Simulation summary

At the DFT-r2SCAN level, an O atom (neighbours Ga at 1.86 Å (which has 4 O), Ga at 1.99 Å (3 O), Ga at 2.15 Å (5 O), Ga at 2.20 Å (5 O); 3.99 Å from the defect) at an O vacancy holding one H (charge 0; as H on metal; the missing O was bonded to 2 Ga and 1 Zn; nearest metals Ga at 1.6 Å, Zn at 2.1 Å, Ga at 2.8 Å, Ga at 3.1 Å and Ga at 3.2 Å) in amorphous Ga-Zn oxide (Ga:Zn = 5:1) (remark: not checked against measurements; a learned potential made the glass; this form is never the stable one in HSE06) shows a Fermi contact coupling A_iso of ¹⁷O of -85.0 MHz, a smallest-magnitude principal value of the ¹⁷O hyperfine tensor of -75.0 MHz, a ¹⁷O hyperfine tensor eigenvalue of second-largest magnitude of -76.0 MHz and an oxygen-17 principal hyperfine parameter A of largest magnitude of -105 MHz.

According to DFT-r2SCAN, an Au substitutional on Zr (Au_Zr) in monoclinic ZrO2 (q = +1) (remark: such values missed their lab check) has an initial-state O 1s core-level binding energy shift relative to the defect-free crystal for an atom 2.0 Å from the defect center (4th highest value among 4 inequivalent site types at that distance) of 1.03 eV, an O 1s BE shift vs. the defect-free crystal in the initial-state approximation (single atom 2.0 Å from the defect centre, 3rd highest in value of 4 environments at this distance) of 1.19 eV, an initial-state O 1s core-level shift (ΔBE) from pristine bulk for one atom in the shell 2.0 Å from the defect center, ranked 2nd of the shell's 4 site classes by decreasing value of 1.30 eV, an initial-state O 1s ΔBE referenced to the defect-free host (1 atom, distance to defect center 2.0 Å, algebraic maximum over 4 nonequivalent sites at that distance) of 1.54 eV, an initial-state O 1s core-level binding-energy shift relative to the perfect crystal (single atom 2.1 Å from the defect center, lower value of the 2 inequivalent sites at that distance) of 0.83 eV and an O 1s BE shift vs. defect-free bulk in the initial-state approximation (single atom 2.1 Å from the defect centre, higher-valued of 2 environments at this distance) of 0.98 eV.

According to HISS, the Cl-vacancy pair (Cl_C–V_Si) in 4H-SiC (hk configuration, C(h) and Si(k) sites, total magnetic moment 2 μ_B for q = +1 and 1 μ_B for q = 0) (remark: the spin is unsure; from an extrapolated curve; such barriers missed their lab check, and real ones can be far lower) has a ΔE_b for electron capture, q = +1 (classical, from potential energy curves along the configuration coordinate) of 1.14 eV and a classical thermal barrier for hole capture from the 1D configuration-coordinate model, starting charge state 0 of 1.52 eV.

At the r2SCAN molecular dynamics level, the recoil ejection of Br from the surface of amorphous HfO2 loaded with 0.8 nm⁻² HBr, starting from the bare surface (outermost Br atom with 1 Br-Hf bond to the surface, 5.534 eV recoil along the outward surface normal, 1.19 nm² cell, 0 K, single trajectory) (remark: the fragment may still share charge with the slab where its flight was stopped; a learned potential made the glass) shows a rise in potential energy 14.8 fs into the simulation of 0.66 eV, a rise in potential energy 29.8 fs into the simulation of 1.52 eV, a rise in potential energy 47.8 fs into the simulation of 2.31 eV, a rise in potential energy 65.8 fs into the simulation of 2.85 eV, a rise in potential energy 86.8 fs into the simulation of 3.28 eV and a rise in potential energy 110.8 fs into the simulation of 3.61 eV.

According to r2SCAN-D4/SMD//B3LYP-D4 with no outer waters, the aqueous conversion of [AsO(C2H3O2)2(OH)2]⁻ (trigonal bipyramidal, singlet, ligand bound by 2 carboxyl O) to [As(C2H3O2)2(OH)4]⁻ (octahedral, singlet, ligand bound by 2 carboxyl O) (balanced by liquid water; ligand, in any protonation state: acetate) (remark: not checked against measurements) has a standard Gibbs free energy change at 25 °C of 0.6 kJ mol⁻¹.

At the r2SCAN+rVV10 level, the band of the rock of CH3 bonded to C (the 3rd highest in wavenumber of 4 such; 2 modes per cell) at the reacting site after the step AlMe2(OiPr) → AlMe(OiPr)* + Me* on bare Ru(0001) surface (simulation cell of 1.0 nm²) (remark: such values missed their lab check in r2SCAN+rVV10; the product may have lower forms) shows a position of the band's lowest-lying mode in the harmonic approximation of 903 cm^-1 and a highest harmonic frequency in the band of 928 cm^-1.

At the DFT-HSE06 level, O_N near the interface of pseudomorphic Al0.25Ga0.75N on GaN(0001) (3.4 Å into the Al0.25Ga0.75N from interface 1, the Ga face, (0001), of GaN against Al0.25Ga0.75N) (remark: one site in one model; shallow levels aren't counted) shows a stable charge state across the GaN band gap of 1 e.

According to harmonic transition-state theory on r2SCAN+rVV10//rev-vdW-DF2, the reaction SiHCl3* → SiHCl2* + Cl* on Si-terminated PtSi(011) (axes b < a < c) precovered with 6.3 Cl per nm² (1.58 nm² cell) (remark: the same calculation in rev-vdW-DF2 missed its lab check on clean surfaces' barriers; the layer rearranges into a higher form than its reference, and a lower one may exist; the barrier may be too high, as the path starts above the reactants' lowest state; the surface itself rearranges) has a base-10 logarithm of the per-site reverse rate constant in s⁻¹ at 300 °C and unit coverages of -1.0.